TiN/HfO2 (1.8 nm)/SiO2 (0.75 nm) with 1 Y in the cap plane by LDA → V_T -0.266 V, channel carrier density n_s 15.1 10¹²/cm², effective workfunction 3.94 eV, work of separation W_sep 5.34 J m⁻²